DFT results

Compound	Symmetry	Case	Method	Remark	Result	expt.
Ga₂SeS	-	ultrathin sheet	PW91	doubtful	electron affinity 3.72 eV	-
tetragonal NiCoFe₂	P4/mmm, No. 123	(110) surface plane, 4.0 Å thick layer	PBE	-	net magnetic moment 2.05 μB per atom	-
PtAu	P4/mmm	-	PW91	doubtful	density of states within about 0.4 eV of the Fermi level 0.829 states/eV per atom	-
monoclinic CdMgCl₂Br₂	Cm, No. 8	-	PET-OMAD-S+D3(BJ) (machine-learned potential)	-	formation energy -1.50 eV per atom	-
trigonal AlGa₅Sb₆	P3m1, No. 156	Alᵢ×, supercell size: 36 atoms	PBEsol	doubtful	net spin moment of the cell 0.002 μB; largest spin moment on one atom 0.000 μB	-
Hf2TaC3	Immm	neutral C vacancy (site 2 of 2), 30-atom cell, from the pure elements	r2SCAN	-	formation energy 1.54 eV	-
trigonal MgGe₂Br₆	P3̄m1, No. 164	-	PBE0	-	calculated widest gap near the Fermi level 3.801 eV; calculated gap between filled and empty levels 3.801 eV	-
wurtzite GeC	P63mc	(10-10) surface, 14.1 Å film, hydrogen-capped	revPBE+D3(BJ)	-	calculated band gap 2.76 eV	-
cotunnite-type CaH₂	Pnma, No. 62	(100) surface plane, 14.8 Å thick layer	PBE	-	electron affinity 2.22 eV	-
rhombohedral Ca₃SiO₅	R3m, No. 160	S(O) (site 1 of 9), 1-in-15 replacement	PBE+D3(BJ)	doubtful: it includes the strain energy of another functional's geometry	substitution energy 3.20 eV	-
hexagonal LiC₆	P6/mmm, No. 191	(101̄0) surface plane, 14.9 Å thick layer	r2SCAN	-	calculated band gap 0.00 eV	bulk LiC6 (P6/mmm): band gap = 0 eV (a metal, no gap)
rhombohedral FeBiO₃	-	Cd(Fe), 1-in-6 replacement	PBE	-	net spin moment of the cell 4 μB; largest spin moment on one atom 3.768 μB	-
monoclinic Ge₂SeS₃	C2, No. 5	-	PBEsol	-	energy of mixing from GeSe2 and GeS2 in the I-42d structure 2.974 meV/atom	-
orthorhombic PbSi₂Ge₃	Imm2, No. 44	-	PBE	-	density of states within about 0.4 eV of the Fermi level 0.096 states/eV per atom	-
Pb₂TeSe	-	ultrathin sheet	PBE	doubtful: the cell and its end members may not have kept one structure	energy of mixing from PbSe and PbTe as such sheets 18.05 meV/atom	-
In2Al3As5	I-4m2	(100) surface, 8.3 Å film	PBEsol	-	mean distance to the nearest neighbour 2.484 Å; distance between the film's outermost nuclei 7.242 Å; shortest distance between two atoms 2.428 Å	-